DFT results

tetragonal Cu₄HfSc₅ (space group No. 123) / r2SCAN+rVV10 / volume: 18.0 Å³/atom